Calculations on Fe<sub>3</sub>TiHfAs<sub>2</sub> (No. 160) ((1+1) SL) with GGA-PBEsol yield a formation energy per atom of -0.60 eV per atom. With r2SCAN meta-GGA, we obtain for CuRuMg<sub>2</sub> (No. 123) a formation energy per atom of -0.01 eV per atom. With optB88-vdW, we obtain for Mg<sub>4</sub>Hg<sub>2</sub>S<sub>2</sub>Te<sub>3</sub>Se (No. 8) (remark: doubtful: it includes the strain energy of another functional's geometry) a formation energy per atom of -0.90 eV per atom. With PET-MAD-S 1.6 (machine-learned potential), we obtain for W<sub>2</sub>Nb<sub>2</sub>C<sub>3</sub> (No. 12) a formation energy per atom of -0.37 eV per atom. With r2SCAN meta-GGA, we obtain for RuHfSi (No. 187) a formation energy per atom of -0.72 eV per atom. With OFR2, we obtain for MgMoZrC (No. 186) (remark: doubtful: it includes the strain energy of another functional's geometry) a formation energy per atom of -0.27 eV per atom. With BLYP, we obtain for AlReSi (No. 129) a formation energy per atom of -0.31 eV per atom. Calculations on TlSb<sub>2</sub> (No. 191) with r2SCAN meta-GGA yield a formation energy per atom of 0.11 eV per atom.